Calculated properties

crystal & symmetry & system & theory & volume [A^3/atom] \\
\hline
In5AlAs3Bi3 & P3m1 & - & PET-OMat-S+D3(BJ) (machine-learned potential) & 32.3 \\
YSc2AlN4 & R-3m & P = 3 GPa & DFT (r2SCAN) & 11.2 \\
GaAlTeSSe & P1 & - & hybrid DFT (HSE06) & 26.7 \\
CsBrF2 & Pnnm & P = 2 GPa & PBEsol+D3 & 22.4 \\